compound, space group, method, cell parameter a [angstrom], lattice parameter c [angstrom], ρ [g/cm3], mean nearest-neighbor separation [angstrom], d_min(N–first shell) [angstrom], distance from nitrogen to the furthest atom in its first coordination sphere [angstrom]
Zr2WMo3N6, P3m1, DFT-r2SCAN, 2.920, 17.43, 9.529, 2.195, 2.167, 2.328